Simulation summary

According to r2SCAN, Zr2AgAu [P4mm, no. 99] has a reflectivity (450 nm) of 62 %, a reflectivity (550 nm) of 56 %, a reflectivity (633 nm) of 54 % and a reflectivity (650 nm) of 52 %. According to r2SCAN, Ac2UO6 [Immm] has a number of electrons in occupied 6d states per Ac atom of 1.0, an occupied Ac 6d band center relative to the valence band maximum of -2.48 eV, a number of electrons in occupied 5f states per Ac atom of 0.4, an occupied Ac 5f band center relative to the valence band maximum of -1.72 eV, a number of electrons in occupied 6d states per U atom of 1.6 and an occupied U 6d band center relative to the valence band maximum of -3.18 eV.